DFT results

Q: What does ωB97X-D3(BJ) give for the entrance-channel complex of the gas-phase NiCl<sub>2</sub> + HCl → NiHCl<sub>3</sub> oxidative addition (total spin 1)?
A: The entropy at 298 K and 1 bar relative to the separated reactants is -102.7 J/(mol K), the total Hirshfeld charge on the first reactant's atoms is -0.22 e and the net spin population on the first reactant's atoms is 1.94.

Q: What does optB88-vdW//r²SCAN+rVV10 give for dimethylbis(methylcyclopentadienyl)hafnium adsorbed on a full inhibitor layer of acetylacetone (enol) (bound by Hacac + NH2* → C5H7O2* + NH3; 3.4 per nm²) on a-Si<sub>3</sub>N<sub>4</sub> with 4.3 NH<sub>2</sub>/nm² and 4.3 NH/nm² (simulation cell cross-section 1.16 nm²) (remark: not checked against measurements; one patch of a glass that a learned potential made; the slab has a lower form)?
A: The molecular adsorption energy (negative if bound) is -0.98 eV.

Task: estimate the PBEsol on rescaled r²SCAN geometries result for a free-standing (0001) slab, 1.11 nm thick, of MoP (space group P-6m2) (7 atomic layers thick, P-terminated top and bottom, current in the [1-100] direction at 300 K) (remark: not checked against measurements).
Answer: ballistic conductance per width (Fermi level shifted by -0.2 eV) 8.50 G₀/nm, ballistic conductance per width (Fermi level shifted by -0.1 eV) 4.87 G₀/nm, ballistic conductance per width (Fermi level shifted by +0.1 eV) 6.25 G₀/nm and ballistic conductance per width (Fermi level shifted by +0.2 eV) 8.64 G₀/nm

Task: estimate the r²SCAN-D4//PBE0-D3(BJ) result for the gas-phase reaction GaH3 + H2O → GaH2(OH) + H2 (remark: not checked against measurements).
Answer: reaction enthalpy at 298 K -61.1 kJ/mol

Task: estimate the r²SCAN+rVV10 result for Te-site O in 2H-MoTe<sub>2</sub>.
Answer: Bader charge of the O atom (defect charge 0) -1.10 e

Q: What does r²SCAN+rVV10//rev-vdW-DF2 give for HMe-amd adsorbed on Al/Ir-terminated IrAl(110) (HMe-amd: N,N'-dimethylacetamidine) (remark: the same calculation in rev-vdW-DF2 missed its lab check)?
A: The adsorption energy (negative if bound) is -1.83 eV and the formation energy (against CH4(g), NH3(g) and H2(g)) is 3.32 eV.

Q: What does r²SCAN-D4//ωB97X-D3(BJ) give for gaseous ReCl5 (name: rhenium pentachloride) (remark: not checked against measurements)?
A: The vertical ionization energy is 9.04 eV, the adiabatic ionization energy is 9.17 eV, the vertical electron affinity is 3.07 eV, the adiabatic electron affinity is 3.61 eV and the anion vertical detachment energy is 4.06 eV.

Task: estimate the ωB97M-V/SMD//B3LYP-D4 result for the aqueous cleavage of the Ge-O bond of GeH(GeH3)2-OH (a cluster model of germanium) by HF with H3O⁺ (3 additional explicit water molecules, 1 M preassociated etchant, associative pathway) (remark: this method missed its lab check; no saddle was found, so a constrained structure stands in for it).
Answer: Gibbs energy of the second transition state relative to the separated reactants (Ge-O breaks, 25 °C) 10.1 kJ/mol